rutile SnO2, substitutional Y impurity at the Sn site, N↑ − N↓ equivalent to 1 μB at q = 0 and 0 μB at q = -1 by DD-r2SCAN + one-dimensional multiphonon theory with HSE06 coupling (remark: from an extrapolated curve; near or past the s-wave limit, so it only shows fast capture; such values missed their lab check badly, and real capture can be far faster) => direct nonradiative multiphonon hole capture cross section at T = 300 K, initial charge state -1 1.9e-12 cm²
GaN(10-10), with one NH2 on each top Ga and one H on each top N, etch step *Ga + *NH2 + HF(g) + H2O(g) → *Ga-F + H2O(g) + NH3(g) (HF turning NH2 into NH3, with H2O as the proton's relay), 0.99 nm² cell by rev-vdW-DF2//r2SCAN+rVV10 (remark: not checked against measurements) => ΔE‡ from an intermediate 0.42 eV, transition-state energy minus the sum of the isolated reactant energies -1.19 eV, back-reaction barrier from an intermediate 0.23 eV
P diffusion along the coincidence interface of Ru(0001) with Si-terminated 3C-SiC(111), periodic interface cell with 4:3 surface cells, 30° between the lattices, SiC strain 1.4% × 1.4% by RPBE (remark: the same calculation in r2SCAN missed its lab check; an idealized interface) => activation enthalpy of diffusion in the [2-1-10] direction, including any defect formation enthalpy 2.27 eV, activation enthalpy of diffusion in the [01-10] direction, including any defect formation enthalpy 2.27 eV, activation energy difference relative to bulk diffusion, along the easiest direction -1.08 eV, activation enthalpy of s·δ·D_gb relative to volume diffusion, lowest-energy direction -2.02 eV
Si diffusion along the coincidence interface of Cu(111) with Ru(0001), matched at 13:12 surface cells, rotated by 16.1°, Ru strained by -2.7% and -2.7% by DFT (PBEsol) (remark: the same calculation in r2SCAN missed its lab check; an idealized interface) => vacancy-mediated migration barrier of substitutional Si on Cu sites along [-101], as an Si–vacancy pair 0.77 eV, vacancy-mediated migration barrier of substitutional Si on Cu sites along [1-21], as an Si–vacancy pair 0.77 eV, silicon interstitial or interstitialcy migration barrier in the [-101] direction 0.94 eV, silicon interstitial or interstitialcy migration barrier in the [1-21] direction 0.94 eV
Rh2Si (Pnma), Co2Si-type structure, axes b < a < c, in shear on (010) along [001], other stresses relaxed by RPBE => true shear stress at a shear strain of 1.4% 1.20 GPa, true shear stress at a shear strain of 3.5% 2.95 GPa, true shear stress at a shear strain of 7% 5.58 GPa, true shear stress at a shear strain of 10.5% 7.54 GPa, true shear stress at a shear strain of 14% 8.34 GPa, true shear stress at a shear strain of 15.8% 8.39 GPa
HfZrO4 (Pc), Sc on Hf's site next to interstitial H, net spin 1 μB at charge +1 and 0 μB at charge 0, in a metastable form at charge +1 by r2SCAN meta-GGA (remark: one charge would lose its carrier to a band; from an extrapolated curve; such values missed their lab check) => Franck–Condon energy E_FC in final charge state +1, from the ground-state geometry of initial charge state 0 0.75 eV, Huang-Rhys parameter for charge state +1, from the relaxed geometry of charge state 0 22
product complex of the gas-phase protolysis Sc(N(CH3)2)3 + HBr → Sc(N(CH3)2)2Br + HN(CH3)2, spin singlet by ωB97X-D3(BJ) => entropy change from the isolated reactants at 298 K and 1 bar -138.1 J/(mol K), Hirshfeld fragment charge (first reactant) 0.18 e
diamond (C), substitutional Ag atom, charge 0, spin 3/2, about Td symmetry, nucleus: C with 3 C at 1.49 Å and 1 Ag at 1.90 Å, 1.9 Å from the atom with the most spin, mean of 4 alike by HSE06 hybrid DFT => carbon-13 contact hyperfine coupling 19.6 MHz, anisotropic ¹³C HFC A_aniso (A∥ = A_iso + 2A_aniso) 16.9 MHz, net spin within the atom's Voronoi cell 0.416 electrons, s-projected spin magnetization within the atom's PAW sphere 0.017 electrons, p-projected spin magnetization within the atom's PAW sphere 0.277 electrons